Computed values

Li2MgBr4 (Cmmm), +1.6% uniaxial strain along [010], other dimensions held
functional: SevenNet-0 (machine-learned potential)
energy relative to the unstrained cell: 0.474 meV/atom
uniaxial stress, positive in tension: 0.378 GPa

monoclinic C8H8BrNO2 (P21, No. 4), applied [100]–[010] shear of +2.25%
functional: PET-OMat-S+D3(BJ) (machine-learned potential)
energy relative to the unstrained cell: 0.017 meV/atom
shear stress: 0.130 GPa

monoclinic Co2Fe5 (C2/m, No. 12), uniaxial [010] strain of -1.5%
functional: EAM (force field)
energy relative to the unstrained cell: 0.764 meV/atom
uniaxial stress, positive in tension: -1.404 GPa

Na2H11PO8 (Pmn21), +3% uniaxial strain along [100]
functional: r2SCAN+D3(BJ)-ATM
energy relative to the unstrained cell: 1.080 meV/atom
uniaxial stress, positive in tension: 1.237 GPa

tetragonal Sn2CrO6 (P42/mnm, No. 136), -2.4% uniaxial deformation along [110], cell otherwise fixed
functional: MACE-MPA-0 (machine-learned potential)
energy relative to the unstrained cell: 7.150 meV/atom
uniaxial stress, positive in tension: -8.786 GPa

cubic TiS2 (Fd-3m), +1% biaxial strain in the (110) plane
functional: r2SCAN-L
energy relative to the unstrained cell: 1.014 meV/atom
mean in-plane stress, positive in tension: 1.123 GPa

orthorhombic AuLaO2 (Pnnm, No. 58), +1.5% equibiaxial strain in (010)
functional: DFT-PBEsol
energy relative to the unstrained cell: 3.650 meV/atom
mean in-plane stress, positive in tension: 2.368 GPa

orthorhombic AgTeS2 (Pmn21, No. 31), -1% equibiaxial strain in (010)
functional: DFT-PBEsol
energy relative to the unstrained cell: 0.838 meV/atom
mean in-plane stress, positive in tension: -0.592 GPa

triclinic ordered ZnGeP0.5As1.5 (P1, No. 1), uniaxial [100] strain of +1%
functional: DFT-PBEsol
energy relative to the unstrained cell: 0.606 meV/atom
uniaxial stress, positive in tension: 0.995 GPa

Ta4N5 (I4/m), -2% biaxial strain in the (100) plane
functional: PET-OMAD-S (machine-learned potential)
energy relative to the unstrained cell: 19.50 meV/atom
mean in-plane stress, positive in tension: -14.68 GPa

Ta4SnC2As (P-6m2), +2.4% biaxial strain in the (0001) plane
functional: CHGNet 0.3.0 (machine-learned potential)
energy relative to the unstrained cell: 3.682 meV/atom
mean in-plane stress, positive in tension: 1.725 GPa

monoclinic Si5C (P2/m, No. 10), -2.25% equibiaxial strain in (001)
functional: Tersoff (force field)
energy relative to the unstrained cell: 14.79 meV/atom
mean in-plane stress, positive in tension: -6.689 GPa

monoclinic Nb10Ta (C2/m, No. 12), +0.5% equibiaxial strain in (001)
functional: PET-OMat-S (machine-learned potential)
energy relative to the unstrained cell: 0.404 meV/atom
mean in-plane stress, positive in tension: 0.223 GPa

orthorhombic Zn3AuSr4 (Pmm2, No. 25), -2% equibiaxial strain in (001)
functional: vdW-DF-C09
remark: doubtful
energy relative to the unstrained cell: 4.143 meV/atom

rhombohedral Sc2CF2 (R-3m, No. 166), applied [11-20]–[0001] shear of +2.25%
functional: rev-vdW-DF2
energy relative to the unstrained cell: 0.224 meV/atom
shear stress: 0.210 GPa

tetragonal ZnCu2GeTe4 (I-4, No. 82), uniaxial [001] strain of +1.5%
functional: optPBE-vdW
energy relative to the unstrained cell: 0.724 meV/atom
uniaxial stress, positive in tension: 0.565 GPa